First-principles data

With DFT-PBEsol, we obtain for VPdS2 in P-6m2 a lowest ω_opt(Γ) (< 0 if imaginary) of 105.3 1/cm.
With SCAN+rVV10, we obtain for the (001) surface of NiCuTe in P4/nmm (11.5 Å film) (remark: doubtful: it includes the strain energy of another functional's geometry) a surface energy σ of 0.68 J m⁻².
With WC, we obtain for the (110) surface of TiPdNiSn in F-43m (11.0 Å thick) a WF of 4.24 eV.
Calculations on As substituting for P in BaCu4P2 in C2/m (1 in 10) with PET-MAD-S 1.6 (machine-learned potential) yield a substitutional energy of 0.25 eV.
With MACE-MPA-0 (machine-learned potential), we obtain for the (11-20) surface of Al2B3P4As in R3m (3.5 Å thick) a surface energy σ of 0.51 J m⁻².
Calculations on the (010) surface of M-type GdTaO4 in C2/c (16.5 Å thick) with DFT-PBEsol yield a net magnetic moment μ of 1.17 Bohr magnetons per atom.
Calculations on Ca2La2AlGaS8 in Pm with SevenNet-l3i5 (machine-learned potential) yield a maximum phonon frequency at Γ (simulation cell) of 467.5 1/cm.
With hybrid DFT (HSE06), we obtain for the (110) surface of Ti3Mo2Al in P4/mmm (9.1 Å thick) (remark: doubtful: it includes the strain energy of another functional's geometry) a surface energy σ of 2.30 J m⁻².